First-principles data

Q: What does DFT-r2SCAN give for a Pb$_{3}$Sn$_{2}$SeTe$_{4}$(110) slab (I4/mmm) (6.3 Å film)?
A: The γ$_{surf}$ is 0.14 J m-2.

Q: What does DFT-PBEsol give for the (110) surface of Hf2Nb3TiC6 (C2/m) (9.0 Å film)?
A: The γ$_{surf}$ is 2.68 J m-2.

Task: estimate the mBEEF result for a Mg$_{4}$La$_{2}$PtCu(010) slab (Amm2) (4.3 Å film) (remark: doubtful: it includes the strain energy of another functional's geometry).
Answer: γ$_{surf}$ 0.88 J m-2

Task: estimate the HISS result for an Ag$_{8}$Al(100) slab (I4/mmm) (17.1 Å film) (remark: doubtful: it includes the strain energy of another functional's geometry).
Answer: γ$_{surf}$ 0.96 J m-2

Q: What does DFT-r2SCAN give for a heazlewoodite-type Ni$_{3}$Se$_{2}$(0001) slab (19.0 Å film)?
A: The γ$_{surf}$ is 1.31 J m-2.

Q: What does DFT-PBEsol give for an ordered Ta$_{0.6}$Nb$_{0.4}$W(110) slab (P2/m) (9.5 Å film)?
A: The γ$_{surf}$ is 3.47 J m-2.

Q: What does PET-MAD-S 1.6 (machine-learned potential) give for an AuCu$_{5}$(100) slab (Cmmm) (11.0 Å film)?
A: The γ$_{surf}$ is 1.61 J m-2.

Task: estimate the DFT-PBEsol result for a TiZn(101) slab (P4/mmm) (4.5 Å film).
Answer: γ$_{surf}$ 1.91 J m-2

Task: estimate the DFT-r2SCAN result for a Mn$_{2}$Pd$_{6}$Ag(100) slab (C2/m) (8.2 Å film) (remark: not the ground state).
Answer: γ$_{surf}$ 1.72 J m-2

Task: estimate the DFT-r2SCAN result for a LiYCu$_{2}$P$_{2}$(10$\bar{1}$0) slab (P$\bar{3}$m1) (3.4 Å film).
Answer: γ$_{surf}$ 1.59 J m-2

Task: estimate the PET-MAD-S 1.6 (machine-learned potential) result for an YGe(001) slab (I4$_{1}$/amd) (21.3 Å film).
Answer: γ$_{surf}$ 1.02 J m-2

Q: What does rev-vdW-DF2 give for a Pd$_{6}$AuIn$_{8}$(10$\bar{1}$1) slab (R$\bar{3}$) (12.5 Å film) (remark: doubtful: it includes the strain energy of another functional's geometry)?
A: The γ$_{surf}$ is 1.10 J m-2.

Q: What does BEEF-vdW give for a CaNiO$_{3}$(11$\bar{2}$0) slab (R$\bar{3}$c) (5.3 Å film) (remark: doubtful: it includes the strain energy of another functional's geometry)?
A: The γ$_{surf}$ is 0.70 J m-2.

Q: What does SG4 give for a B$_{3}$NPAs(010) slab (Cm) (4.4 Å film) (remark: doubtful: it includes the strain energy of another functional's geometry)?
A: The γ$_{surf}$ is 0.92 J m-2.

Task: estimate the MACE-MPA-0 (machine-learned potential) result for a ZrGaSe(100) slab (P4/nmm) (7.3 Å film).
Answer: γ$_{surf}$ 1.03 J m-2

Q: What does DFT-PBEsol give for the (110) surface of K3NbSe2Te2 (Fmm2) (12.1 Å film)?
A: The γ$_{surf}$ is 0.19 J m-2.

Task: estimate the HISS result for the (11-20) surface of MgPbSSe (P-6m2) (10.0 Å film) (remark: doubtful: it includes the strain energy of another functional's geometry).
Answer: γ$_{surf}$ 0.41 J m-2

Q: What does DFT-PBEsol give for a Cs$_{2}$VF$_{4}$(001) slab (I4/mmm) (7.3 Å film) (remark: not the ground state)?
A: The γ$_{surf}$ is 0.08 J m-2.

Q: What does optPBE-vdW give for an ordered Cd$_{0.75}$Zn$_{0.25}$S$_{0.25}$Te$_{0.75}$(11$\bar{2}$0) slab (R3m) (11.0 Å film) (remark: doubtful: it includes the strain energy of another functional's geometry)?
A: The γ$_{surf}$ is 0.31 J m-2.

Q: What does r2SCAN+rVV10 give for a Co$_{4}$Pt$_{5}$Zn(110) slab (P4/mmm) (7.6 Å film) (remark: doubtful: it includes the strain energy of another functional's geometry)?
A: The γ$_{surf}$ is 2.40 J m-2.

Q: What does DFT-r2SCAN give for a Ga$_{3}$BN$_{2}$P$_{2}$(11$\bar{2}$0) slab (P3m1) (8.3 Å film)?
A: The γ$_{surf}$ is 0.46 J m-2.

Task: estimate the DFT-PBEsol result for a Co$_{3}$AuSn$_{2}$(10$\bar{1}$0) slab (P$\bar{3}$m1) (3.7 Å film).
Answer: γ$_{surf}$ 1.34 J m-2

Task: estimate the DFT (LDA) result for an ordered Hg$_{0.25}$Zn$_{0.75}$S$_{0.25}$Te$_{0.75}$(11$\bar{2}$0) slab (P3m1) (10.6 Å film) (remark: doubtful: it includes the strain energy of another functional's geometry).
Answer: γ$_{surf}$ 0.25 J m-2

Q: What does r2SCAN+SOC give for an Au$_{5}$Ag$_{2}$(001) slab (C2/c) (11.2 Å film) (remark: doubtful: it includes the strain energy of another functional's geometry)?
A: The γ$_{surf}$ is 1.10 J m-2.

Q: What does BLYP give for a K$_{2}$HgGeSe$_{4}$(100) slab (I$\bar{4}$2m) (7.9 Å film) (remark: doubtful: it includes the strain energy of another functional's geometry)?
A: The γ$_{surf}$ is 0.14 J m-2.

Q: What does PET-OMAD-S (machine-learned potential) give for a Hf$_{6}$Sn$_{2}$Ge(10$\bar{1}$0) slab (P$\bar{6}$2m) (19.6 Å film)?
A: The γ$_{surf}$ is 1.71 J m-2.

Task: estimate the DFT-r2SCAN result for the (010) surface of Mg2ZnSi (Amm2) (7.8 Å film).
Answer: γ$_{surf}$ 0.94 J m-2

Q: What does DFT-r2SCAN give for a Ta$_{2}$Si(100) slab (Pnma) (13.4 Å film)?
A: The γ$_{surf}$ is 3.41 J m-2.

Task: estimate the SG4 result for a Sr$_{2}$SnS$_{3}$(001) slab (C2/c) (4.0 Å film) (remark: doubtful: it includes the strain energy of another functional's geometry).
Answer: γ$_{surf}$ 0.57 J m-2

Task: estimate the PET-OMat-S (machine-learned potential) result for the (11-20) surface of PbSnTe2 (R-3m) (9.0 Å film).
Answer: γ$_{surf}$ 0.18 J m-2

Q: What does LDA (VWN) give for a PuRh$_{3}$(111) slab (Pm$\bar{3}$m) (6.8 Å film) (remark: doubtful: it includes the strain energy of another functional's geometry)?
A: The γ$_{surf}$ is 2.31 J m-2.

Q: What does PET-MAD-S 1.6 (machine-learned potential) give for a BiF$_{2}$Cl(001) slab (Cmcm) (7.2 Å film)?
A: The γ$_{surf}$ is 0.34 J m-2.